{"compound": "Nb2Al", "space_group": "I4/mmm", "method": "PBEsol", "elastic Debye temperature [K]": 370.2}